{"formula": "MoCo5", "sg": "P-62m", "case": "(10-10) surface, 15.1 Å film", "xc": "HSE", "total magnetic moment per atom [μB/atom]": 1.5}
{"formula": "SmSF", "sg": "P4/nmm", "xc": "HSE", "total magnetic moment per atom [μB/atom]": 1.7}
{"formula": "cesium chromium telluride Cs4CrTe4", "sg": "I-42m", "case": "(110)-oriented surface, d_slab = 10.6 Å", "xc": "BEEF-vdW", "total magnetic moment per atom [μB/atom]": 0.2}
{"formula": "niobium rhodium antimonide NbRhSb", "sg": "F-43m", "case": "(110)-oriented surface, d_slab = 8.7 Å", "xc": "GGA-PBEsol", "total magnetic moment per atom [μB/atom]": 0.0}
{"formula": "Pt-Ni-Cu compound Pt4NiCu5", "case": "film with its surfaces parallel to the (100) planes, ~13 Å thick, indexed on the ordered crystal's axes", "xc": "r²SCAN", "total magnetic moment per atom [μB/atom]": 0.2}
{"formula": "potassium lithium manganese chloride KLiMnCl6", "sg": "P312", "case": "(11-20)-oriented surface, d_slab = 6.2 Å", "xc": "HSE", "total magnetic moment per atom [μB/atom]": 0.3}
{"formula": "Mn-Rh-Ga compound MnRh2Ga", "sg": "Fm-3m", "case": "(110)-oriented surface, d_slab = 4.2 Å", "xc": "r²SCAN", "remark": "doubtful", "total magnetic moment per atom [μB/atom]": 1.2}
{"formula": "α-PbCl2-type manganous fluoride (001) surface", "case": "d_slab = 6.9 Å", "xc": "GGA-PBEsol", "remark": "not the ground state", "total magnetic moment per atom [μB/atom]": 1.7}
{"formula": "CoCuC8N12", "sg": "Cmmm", "xc": "PBEsol+SOC", "remark": "not the ground state; doubtful", "total magnetic moment per atom [μB/atom]": 0.1}
{"formula": "europium ruthenium arsenide EuRu2As2", "case": "film with its surfaces parallel to the (101) planes, film thickness ~8 Å", "xc": "HSE", "total magnetic moment per atom [μB/atom]": 1.6}
{"formula": "CoCu2Al", "case": "(11-20) film, about 8 Å thick, with Sn for the outermost Al", "xc": "HSE", "total magnetic moment per atom [μB/atom]": 0.4}
{"formula": "Pd-Ni compound Pd2Ni", "case": "film with its surfaces parallel to the (001) planes, slab thickness ca. 12 Å, Miller indices {110} in the underlying cubic lattice, Pt substitution at the outermost Pd positions", "xc": "HSE", "total magnetic moment per atom [μB/atom]": 0.7}
{"formula": "SmAu2Si2", "sg": "I4/mmm", "xc": "HSE12s", "total magnetic moment per atom [μB/atom]": 1.2}
{"formula": "uranium nickel arsenide UNi2As2", "sg": "P4/nmm", "case": "(100)-oriented surface, d_slab = 8.3 Å", "xc": "HSE", "total magnetic moment per atom [μB/atom]": 0.7}
{"formula": "mu-Nb7Fe6 (10-11) surface", "case": "d_slab = 4.2 Å", "xc": "r2SCAN+rVV10", "total magnetic moment per atom [μB/atom]": 1.1}
{"formula": "gold iron cobalt fluoride Au2FeCoF12", "sg": "P-1", "xc": "rev-vdW-DF2", "total magnetic moment per atom [μB/atom]": 0.5}